Simulation summary

| Compound | Symmetry | Functional | me* [m0] |
|---|---|---|---|
| barium metaniobate (BaNb2O6) | C2/m | AM05 | 1.01 |
| Al8P7As | R3m | r2SCAN+D4 | 0.32 |
| ZrAuGa | F-43m | rSCAN | 0.43 |
| Rb2TlPO4 | I-42m | AM05 | 1.94 |